Calculated properties

Within transition-state theory on r2SCAN+rVV10, the reaction MoF6 → MoF5* + F* on bare amorphous Al2O3 (1.11 nm² cell, gas at 10 Pa) (remark: this method missed its lab check on sticking probabilities; a higher saddle may lie on the way; one patch of a glass that a learned potential made; the adsorbed molecule has a nearly broken bond; the product can fall back, so it assumes a further step that takes 1 s) is found to have a lg(r_net / s⁻¹) per site, competing pathways excluded, T = 150 °C of 1.0, a lg(r_net / s⁻¹) per site, competing pathways excluded, T = 250 °C of 1.1, a lg(r_net / s⁻¹) per site, competing pathways excluded, T = 350 °C of 1.2 and a lg(r_net / s⁻¹) per site, competing pathways excluded, T = 450 °C of 1.3.

the vapor-phase ligand metathesis of GeCl4 with Al(C2H5)3 giving GeCl3CH2CH3 and Al(C2H5)2Cl was studied in ωB97M-V//ωB97X-D3(BJ) (remark: not checked against measurements), where its activation enthalpy ΔH‡ at 298 K for the singlet pathway from isolated reactants equals 41.7 kJ/mol.